We ran PBEsol on Fr2ScInCl6(110) surface (space group Fm-3m, #225) (11.6 Å thick) and found that its IP is 5.51 eV. We ran r²SCAN on the (001) surface of CaAg4P2 (space group P42/mnm) (10.2 Å film) and found that its work function is 4.53 eV. When CsK2InF4 (space group Cm, #8) is calculated with HSE06, the theoretical band gap is 3.98 eV. We ran PBEsol on USbTe(100) surface (space group P4/nmm, #129) (4.2 Å thick) and found that its net spin moment is 0.96 μ_B/atom. We ran HSE06 on Nb2RhCo(110) surface (space group P4/mmm, #123) (4.0 Å thick) and found that its mean density of states in a window of roughly ±0.2 eV centred on EF is 0.972 states/eV per atom. We ran HSE06 on TiNb2N3(11-20) surface (space group P-6m2, #187) (7.3 Å thick) and found that its mean density of states in a window of roughly ±0.2 eV centred on EF is 0.305 states/eV per atom. When hexagonal zirconium(II) oxide(10-10) surface (space group P-62m, #189) (12.1 Å thick) is calculated with HISS (remark: doubtful: it includes the strain energy of another functional's geometry), the E_surf is 2.71 J/m². When substitutional P on the N site (site 2 of 3) in Ga2AlN3 (space group Cc, #9) (1 of 24 replaced) is calculated with PET-OMat-S (machine-learned potential), the substitution energy is 2.67 eV. When Si substituting for C (site 1 of 3) in Hf5TiC3N3 (space group P3m1) (1 in 9) is calculated with HSE06, the mean density of states in a window of roughly ±0.4 eV centred on EF is 0.212 states/eV per atom. When the (110) surface of NiAu3 (space group P4/mmm) (8.2 Å film) is calculated with HSE06 (remark: doubtful), the mean density of states in a window of roughly ±0.2 eV centred on EF is 0.400 states/eV per atom. When Co3CuAu5In6 (space group Cm, #8) (distant dopant pair) is calculated with HSE06, the mean density of states in a window of roughly ±0.4 eV centred on EF is 0.238 states/eV per atom, the spin polarisation of the electronic states near the Fermi level is -20.55 % and the maximum local spin moment is 2.014 μB. We ran r²SCAN on ScAgTiSeS3 (space group C2/m, #12) and found that its formation energy is -1.42 eV atom⁻¹. We ran HSE06 on La2IrAg (space group R-3m, #166) and found that its ⟨vF⟩ is 4.717 10⁵ m/s. When PdPt3Se8 (space group R-3, #148) is calculated with SCAN, the mean density of states in a window of roughly ±0.4 eV centred on EF is 0.601 states/eV per atom. When a neutral vacant Au site (next to 12 Au) in Au6ZnGa (space group C2/m, #12) (32-site supercell) is calculated with r²SCAN (remark: doubtful), the mean density of states in a window of roughly ±0.4 eV centred on EF is 0.253 states/eV per atom. When a neutral vacant Zn site in ordered Cd0.5Zn0.5I2 (space group P-4m2, #115) (24-site supercell) is calculated with HSE06+D3(BJ), the theoretical maximum bandgap in the neighbourhood of the Fermi energy is 1.630 eV and the theoretical highest occupied to lowest unoccupied eigenvalue gap is 1.440 eV.